Simulation summary

A Ga atom (bonded to 4 O at 1.83 to 1.91 Å) in a-In–Ga–Zn–O with cation ratio In:Ga:Zn = 1:2:1 (quenched sample no. 4, free of defects) was studied in r²SCAN (remark: such values missed their lab check; a learned potential made the glass), where its C_Q (e²qQ/h) of ⁷¹Ga equals -17.8 MHz and its EFG tensor asymmetry equals 0.77.
Within r²SCAN, a Ga atom (bonded to 4 O at 1.82 to 1.88 Å) in am-InGaZnO4 (quenched sample no. 6, free of defects) (remark: such values missed their lab check; a learned potential made the glass; the sign means little, as η is near 1) is found to have a C_Q (e²qQ/h) of ⁷¹Ga of -13.6 MHz and an EFG tensor asymmetry of 0.96.